At the DD-PBE0 on HSE06 geometries level, a Cl–H defect pair (Cl_O–H_i) in monoclinic O2Zr (charge +1, spin 1/2, on the O site with 3 Zr at a mean 2.09 Å, about C1 symmetry, nucleus: Zr with 6 O at 2.11 to 2.27 Å and 1 Cl at 2.44 Å, with the most spin) (remark: not checked against measurements; this charge is never the stable one) shows an e²qQ/h (⁹¹Zr) of -38.0 MHz.
According to rev-vdW-DF2, an ordered monolayer of the amine C8H19N (R-NH2 → RNH2*, R = octyl) on bare CoSi2(111), ending in a Si-Co-Si trilayer (3.28 molecules per nm², 2 per cell) (remark: this kind of calculation missed its lab check; such tilts were far too large) has a tail tilt ⟨θ⟩ from the surface normal of 53 deg.
At the B2GP-PLYP-D3(BJ)//ωB97X-D3(BJ) level, the gas-phase dissociative ionization e⁻ + Co(MeCp)(chd) → Co(chd)⁺ + MeCp + 2 e⁻ (chd: 1,3-cyclohexadiene) (remark: not checked against measurements) shows a reaction threshold energy from thermochemistry at 0 K of 11.09 eV.
At the TASK level, interstitial O near the interface of SiO2 on the polar faces of 4H-SiC (model 3) (1.0 Å into the amorphous SiO2 from interface 1, the Si face, (0001), of 4H-SiC against SiO2, bonded to 2 Si at charge 0, bonded to 2 Si at charge -2) (remark: one site in one model; shallow levels aren't counted; the defect moves or rebonds away from this site) shows a most stable charge state from the VBM to the CBM of 4H-SiC of 0.00 e.
According to DFT-HSE06, a Cu–Si defect pair (Cu_Ga–Si_As) in zinc-blende AsGa [F-43m, no. 216] (minimum-energy configuration at every charge state) (remark: the pair may not be bound; an unsure charge correction) has a relaxation volume in charge state -3 with the Fermi level at the valence band maximum of -1.2 Å^3 and an Ω_rel for q = -3 with E_F at the conduction-band minimum of -57.4 Å^3.
According to r2SCAN on HSE06 geometries, Cu on Mg's site in MgO [Fm-3m] (charge 0, spin 1/2, about D4h symmetry, nucleus: Mg with 6 O at 2.06 to 2.11 Å, 4.22 Å from the atom with the most spin, mean of 4 alike) has a ²⁵Mg quadrupolar coupling constant C_Q of -1.92 MHz and a Voronoi spin population of the atom of 0.002 electrons.
According to RPBE ΔSCF on r2SCAN+rVV10 geometries, a C atom (in C6H16NSi; bonded to H, N and 2 C; one of 2 alike) of reacted SiH3(NiPr2) (split into C6H16NSi (on Cu) and H (on Cu)) on clean Cu(100) (0.99 nm⁻² coverage) (remark: not checked against measurements; other products may be lower; the hole is probably overscreened in this small cell) has a core-level C 1s binding-energy shift (relative to C bonded to H, N and 2 C in gaseous SiH3(NiPr2), after adding the adsorbate-free surface's work function) of -1.32 eV.
At the DFT-HSE06 level, a substitutional Pt impurity at the Ti site (Pt_Ti) in rutile O2Ti [P4_2/mnm, no. 136] (charge -1, spin 1/2, about D2h symmetry, nucleus: O with 3 Ti at 1.95 Å, 4.55 Å from the atom with the most spin, mean of 2 alike) shows an isotropic ¹⁷O HFCC of -1.17 MHz, a ¹⁷O anisotropic hfi parameter (A∥ − a)/2 of -1.10 MHz, a ¹⁷O NQCC of 1.53 MHz, a η_Q of 0.57, a Voronoi spin population of the atom of 0.006 electrons and a local p-channel spin population (PAW-sphere projection) of -0.004 electrons.
At the DFT-r2SCAN level, a substitutional H impurity at the Sb site (H_Sb) in B3 AlSb (uncharged defect, hydrogen relaxed away from the ideal site, effectively an interstitial with an adjacent vacancy) (remark: rough, as an atom is too loosely held to be harmonic) shows a k_stretch(H–Al) for the Al closest to H among those adjacent to it or to its initial site of 10.8 eV/Å², a H–Al stretching force constant for the 2nd to 3rd nearest Al atoms among the neighbors of H and of its initial site of -0.2 eV/Å², a H–Sb bond-stretching force constant k (2 closest Sb among the neighbours of H and of its original site) of 0.5 eV/Å² and a H–Al stretching force constant for the 4th nearest Al among the neighbors of H and of its initial site of -0.2 eV/Å².
At the DFT-PBEsol level, the band of the Ga-O stretch of O bonded to Ga and Si (mixed with the Si-O stretch of O bonded to Ga and Si; one mode per cell) at the reacting site after the step O-H* + SiH3(NiPr2) → O-SiH3* + HNiPr2 on amorphous InGaZnO4 with a surface OH density of 6.9 nm⁻² (cell area 1.2 nm²) (remark: not checked against measurements; one small patch, and a learned potential made the glass; the product may have lower forms; rough, from few k-points) shows an integrated IR absorption intensity per cell, summed over both in-plane polarisations of 18 km/mol.
At the DFT-r2SCAN level, a N–H defect pair (N_O–H_i) in argutite (GeO2) (charge 0, Cs symmetry, local vibrational mode: the 3rd highest of 3, a bend or wag of H across its bond to N) shows a harmonic ¹⁴N → ¹⁵N isotope shift for the defect N atom of -3.2 1/cm.
According to r2SCAN ΔSCF, a Si–Zr defect pair (Si_La–Zr_La) in A-type La2O3 (charge +2, atom: Zr with 6 O at 2.10 to 2.20 Å, part of the defect) (remark: such values missed their lab check, which had only other elements) has a Zr 3d binding energy minus that of zirconium substituting for lanthanum in charge state +1 of 0.13 eV, an initial-state component of the Zr 3d XPS chemical shift, referenced to zirconium substituting for lanthanum in the +1 charge state of 0.03 eV and a final-state screening term in ΔE_B(Zr 3d) relative to Zr_La(q = +1) of 0.10 eV.
According to HISS, C on O's site in wurtzite ZnO [P63mc] (net spin 2 μB at charge 0 and 1 μB at charge -1) (remark: this method missed its lab check) has a (0/−) CTL above the VBM of 2.82 eV and a (0/−) CTL below the CBM of 0.64 eV.
According to PBEsol on r2SCAN geometries, Pd diffusion via vacancies in NbSi2 (niobium silicide) [P6_222, no. 180] (substitutional on the Nb site, paired with V_Nb) (remark: the same calculation in r2SCAN missed its lab check; an upper bound) has an activation energy of diffusion at a fixed vacancy concentration of 4.60 eV.
At the DFT-r2SCAN level, a Ga atom (bonded to 4 O; 3.84 Å from the defect) at an O vacancy holding two H (charge +2; as one H on metal and a hydroxyl; the missing O was bonded to 2 Ga; nearest metals Ga at 1.8 Å, Ga at 2.0 Å, Ga at 2.7 Å, In at 3.3 Å and In at 3.5 Å) in amorphous indium gallium oxide with an atomic In:Ga ratio of 1:2 (remark: such values missed their lab check; a learned potential made the glass) shows a ⁷¹Ga quadrupolar coupling constant C_Q of 19.7 MHz and an asymmetry parameter η of the electric field gradient tensor of 0.36.
According to PBEsol ΔSCF on r2SCAN+rVV10 geometries, an F atom (in F3S; bonded to S; F-S 1.75 Å; one of 2 alike) of reacted SF6 (split into F3S (on Ge), F (on Ge) and 2 × F (on Si)) on bare Si0.5Ge0.5(100) in the p(2×2) buckled-dimer reconstruction (0.82 nm⁻² coverage) (remark: its lab check passed, but had no case like this; one random arrangement of the alloy; other products may be lower) has a binding energy E_b of the fluorine 1s level with respect to the vacuum level of the surface without adsorbates (calibrated to one measured line) of 689.01 eV.